Calculated properties

| crystal | symmetry | method | modulus of rigidity [GPa] | elastic modulus [GPa] |
|---|---|---|---|---|
| MgNiP2O7 | P2_1 | r²SCAN+U | 46 | 113 |